First-principles data

Crystal	Space group	System	Method	Remark	Result	lab value
NaH	Fm-3m	ε_[001] = +1.2%, uniaxial	PBE+D3(BJ)	-	strain-induced change in total energy 0.270 meV/atom; uniaxial stress σ (positive in tension) 0.580 GPa	-
SnSi5	P3m1	under biaxial strain of +2.4% in the (0001) plane	HSE06	-	calculated Eg^dir 0.853 eV	-
B5As2Sb3	R3m	-	PBE	-	E_form 0.28 eV/atom	-
La2CrFeO6	P4/mmm	-	PBE	not the ground state	average volume per atom 11.7 A^3/atom	-
ordered Ta0.5Nb0.5Ir	P4/mmm	-	r2SCAN	doubtful	mean magnitude of the group velocity on the Fermi surface 5.549 10⁵ m/s	-
ordered In0.5Al1.5O3	R3	under biaxial strain of -1% in the (0001) plane	PBEsol	-	strain component in the direction normal to (0001) 0.638 %	-
ordered Si0.125Ge0.875	P-43m	-	PBE	-	average volume per atom 23.5 A^3/atom	-
ordered Ga0.5Al0.5N	P3m1	(0001) plane strained biaxially by +3%, remaining dimensions unchanged	PBEsol	-	strain-induced change in total energy 28.08 meV/atom; average in-plane stress (σxx + σyy)/2 (tensile > 0) 13.02 GPa	-
ordered Ga0.8In0.2N	R-3m	-	PET-OMat-S (machine-learned potential)	-	average volume per atom 10.4 A^3/atom	-
WFe6Ba4O16	C2	-	PBE+U	-	average volume per atom 19.6 A^3/atom	-
Pb6C5Ge	P3m1	-	rev-vdW-DF2	-	theoretical density 9.095 g/cm^3; average nearest-neighbor distance 2.349 Å; a 3.828 Å; cell length c 19.79 Å; first-shell ⟨d⟩ at the Pb site 2.329 Å	-
Al2GaSb3	P3m1	-	PBE	-	harmonic mean of the directional hole effective masses 0.084 m₀	-
NiCu2Al	P2/m	-	PBE	-	D(E) averaged from about 0.2 eV below to about 0.2 eV above EF 0.452 states/eV per atom; mean magnitude of the group velocity on the Fermi surface 5.324 10⁵ m/s	-
CoAgK2F6	Fm-3m	-	SevenNet-0 (machine-learned potential)	-	lowest q = 0 optical phonon frequency ν_opt (minus sign if imaginary) -68.38 1/cm	-
GaN	-	-	PET-OMat-S (machine-learned potential)	-	incompressibility 171 GPa	bulk modulus = 187 GPa (wurtzite, high-pressure X-ray diffraction)
GeSi2O6	C2	(001) plane strained biaxially by +2%, remaining dimensions unchanged	PBE+D3(BJ)	doubtful	harmonic mean of the directional hole effective masses 3.287 m₀	-